C–C scission step star-C4* → CCC* + C* on the Si-terminated (111) facet of CoSi2, star-C4: three bare carbon atoms around a fourth / RPBE//rev-vdW-DF2 (remark: not checked against measurements; the surface itself rearranges) / reaction energy relative to isolated adsorbed species, without coadsorbate interactions: 0.25 eV